r2SCAN run on Li11Fe4N8 (C2) (remark: the magnetic order is undecided) finished: net spin moment = 0.00 μ_B/atom
r2SCAN run on triclinic Li₂Co(SO₄)F₂ (P-1) finished: net spin moment = 0.00 μ_B/atom
r2SCAN run on monoclinic lutetium iron aluminum oxide (Lu₂FeAlO₆) (P2₁/c) finished: net spin moment = 0.00 μ_B/atom
r2SCAN+rVV10 run on orthorhombic In₅P₃Te₃ (Pmm2) finished: net spin moment = 0.00 μ_B/atom
r2SCAN run on SrEuF4 (P4/mmm) (remark: the magnetic order is undecided) finished: net spin moment = 1.17 μ_B/atom
PBE run on YIr2Ga2 (P4/nmm) finished: net spin moment = 0.00 μ_B/atom
r2SCAN+rVV10 run on orthorhombic cesium barium bromide (Cs₂BaBr₄) (Pbam) finished: net spin moment = 0.00 μ_B/atom
r2SCAN run on orthorhombic CsNbB₂O₆ (Pmn2₁) finished: net spin moment = 0.00 μ_B/atom